Within MACE-MPA-0+D3(BJ) (machine-learned potential), AsAl2CNO in R-3m is found to have a formation energy of -0.8 eV/atom.
SnMo2S4Te2 in Cm was studied in MS-PBEl (remark: doubtful: it includes the strain energy of another functional's geometry), where its formation energy equals -0.4 eV/atom.
WRu2Ni3Al4 in P4mm was studied in r²SCAN+rVV10 (remark: doubtful: it includes the strain energy of another functional's geometry), where its formation energy equals -0.5 eV/atom.
Cd2TeSO8 in P-4m2 was studied in HSE, where its formation energy equals -1.1 eV/atom.
Within PET-OMat-S (machine-learned potential), TiNbBi in P4/nmm is found to have a formation energy of 0.0 eV/atom.
Na2SnBr4 in Cmmm was studied in SCAN+rVV10, where its formation energy equals -1.5 eV/atom.
Within r²SCAN, davemaoite (calcium metasilicate) in Pm-3m is found to have a formation energy of -3.1 eV/atom. Experimentally, CaSiO3 (pseudo-wollastonite) has a formation enthalpy of -376.6 kcal/mol (298 K).
NaNiTl2F6 in I4/mmm was studied in GGA-PBEsol, where its formation energy equals -1.9 eV/atom.
Zn2SnPbAs2Sb2 in P1 was studied in GGA-PBEsol, where its formation energy equals 0.0 eV/atom.
Ba2IrPdIn4 in Amm2 was studied in BLYP (remark: doubtful: it includes the strain energy of another functional's geometry), where its formation energy equals -0.5 eV/atom.
Mg2Sc2S3Te2 in P-3m1 was studied in LDA, where its formation energy equals -1.3 eV/atom.
Within HSE, Cs2YBiS4 in P2/m is found to have a formation energy of -1.4 eV/atom.
Within BEEF-vdW, Rh5Pt in Cmmm is found to have a formation energy of 0.0 eV/atom.
Within MS1, LiFeI4 in P2/m (spins ferromagnetic) (remark: doubtful: it includes the strain energy of another functional's geometry) is found to have a formation energy of -0.6 eV/atom.
Within r²SCAN, Ti3Pt in Pm-3m is found to have a formation energy of -0.5 eV/atom.
Within PET-OMat-S (machine-learned potential), CdHgSSe in I-4m2 is found to have a formation energy of -0.4 eV/atom.
Ge6SiC in P3m1 was studied in HSE (remark: doubtful: it includes the strain energy of another functional's geometry), where its formation energy equals 0.4 eV/atom.
Within MS2, GeSb3 in R-3m is found to have a formation energy of 0.1 eV/atom.
Cu3ZnAl2 in Immm was studied in r²SCAN, where its formation energy equals -0.2 eV/atom.
ilmenite CdSnO3 in R-3 was studied in r²SCAN, where its formation energy equals -1.7 eV/atom.
AuGeBi in P3m1 was studied in RPA@r²SCAN (remark: doubtful: it includes the strain energy of another functional's geometry), where its formation energy equals 0.2 eV/atom.
Within LDA, GaAlO3 in Cmc2_1 (remark: doubtful: it includes the strain energy of another functional's geometry) is found to have a formation energy of -2.6 eV/atom.
Within r²SCAN, NiMn2NbO6 in P1 is found to have a formation energy of -2.1 eV/atom.
rubidium lead trichloride (RbPbCl3) in R-3 was studied in mBEEF (remark: doubtful: it includes the strain energy of another functional's geometry), where its formation energy equals -1.7 eV/atom.